Simulation summary

We ran hybrid DFT (HSE06) on monoclinic Ca4PI5 (space group C2/m) and found that its theoretical minimum vertical gap between the valence and conduction bands is 3.03 eV.
When monoclinic BaSb2Se4 (space group P21/c) is calculated with hybrid DFT (HSE06), the theoretical minimum vertical gap between the valence and conduction bands is 1.93 eV.
When orthorhombic ordered Sn0.5Ge0.5Se (space group Pmc21) is calculated with hybrid DFT (HSE06), the theoretical minimum vertical gap between the valence and conduction bands is 1.48 eV and the theoretical band gap with SOC is 1.10 eV.
We ran hybrid DFT (HSE06) on monoclinic Ba(SCN)2 (space group C2/c) and found that its theoretical minimum vertical gap between the valence and conduction bands is 5.14 eV.
When trigonal Al4V2O9 (space group P-3c1) is calculated with hybrid DFT (HSE06), the theoretical minimum vertical gap between the valence and conduction bands is 2.62 eV, the mass per unit volume is 4.34 g/cm^3 and the ΔE vs. competing phases is 32 meV per atom.
When rhombohedral SrPb2SnTe4 (space group R-3m) is calculated with hybrid DFT (HSE06), the theoretical minimum vertical gap between the valence and conduction bands is 1.21 eV.
We ran hybrid DFT (HSE06) on trigonal InGeSe3 (space group P-31m) and found that its theoretical minimum vertical gap between the valence and conduction bands is 1.84 eV.
We ran hybrid DFT (HSE06) on monoclinic K2CoPt2S4 (space group C2/m) and found that its theoretical minimum vertical gap between the valence and conduction bands is 2.12 eV, its mass per unit volume is 5.09 g/cm^3 and its ΔE vs. competing phases is 59 meV per atom.
When hexagonal K2Si4O9 (space group P63/m) is calculated with hybrid DFT (HSE06), the theoretical minimum vertical gap between the valence and conduction bands is 6.99 eV.
When orthorhombic ordered In0.5Al0.5N (space group Pna21) is calculated with hybrid DFT (HSE06), the theoretical minimum vertical gap between the valence and conduction bands is 2.78 eV and the theoretical band gap with SOC is 2.77 eV. Measurements on In0.5Al0.5N (alloy, wurtzite, P63mc) find an optical gap of 2.56 eV (film, sputtered on sapphire, degenerate n-type 10^20-10^21 cm-3, Burstein-Moss shifted).
We ran hybrid DFT (HSE06) on orthorhombic Ag2GeSeS2 (space group Cmc21) and found that its theoretical minimum vertical gap between the valence and conduction bands is 1.48 eV and its theoretical band gap with SOC is 1.47 eV.
When monoclinic HfSe2S (space group P21/m) is calculated with hybrid DFT (HSE06), the theoretical minimum vertical gap between the valence and conduction bands is 1.47 eV and the theoretical band gap with SOC is 1.20 eV.